Formula; Symmetry; experimental value; Theory; Remark; Net moment [μB/atom]
AuGeNbO5; Cm; -; r²SCAN; -; 0.0
Mo1 Nb2 O6; Pna21, No. 33; -; r²SCAN; -; 0.0
V3NiSb5; P-3m1; -; r2SCAN+rVV10; the magnetic order is undecided; 0.2
CoPd5Si3; Amm2; -; r²SCAN; -; 0.1
BeSc2GaZrN5; P3m1; -; r²SCAN; -; 0.0
Hf1 O6 Sn2 Zr1; R3, No. 146; -; r2SCAN+rVV10; -; 0.0
L12 MnNi3; -; saturation moment per atom = 1.02 μB (atomically ordered); r²SCAN; -; 1.4
Ga2 O3 Pd1; Pm, No. 6; -; r²SCAN; the magnetic order is undecided; 0.0
Bi1 Cr2 Si1; P-1, No. 2; -; r2SCAN+rVV10; the magnetic order is undecided; 0.0
Cu5Ti5Ta4NbO25; C2/m; -; r²SCAN; -; 0.0
Al2 B1 Co2 Y1; P4/mmm, No. 123; -; r²SCAN; the magnetic order is undecided; 0.2
Ba3 Fe1 N5 W1; P21, No. 4; -; r²SCAN; -; 0.0
Ta3N4; Pnnm; -; r²SCAN; the magnetic order is undecided; 0.0
Ag1 Cr1 O4 V1; P-1, No. 2; -; r2SCAN+U; -; 0.3
Ni1 Sc2 Se5; P-6m2, No. 187; -; r2SCAN+rVV10; -; 0.0
Ba3FeTiN4; Cmce; -; r²SCAN; -; 0.0